First-principles data

Within r2SCAN+rVV10, the reaction C2H5S* → C2H5* + S* at a full inhibitor layer of diethyl sulfide (bound by Et2S → C2H5S* + C2H5*; 2.7 per nm²) on clean (110) facet of W (1.48 nm² surface unit cell) is found to have a dTS(S–C) of the bond cleaved in the reaction of 2.21 angstrom, a lower limit on the imaginary-mode wavenumber at the TS of 356 cm^-1 and a ZPVE contribution to the activation energy of -0.08 eV.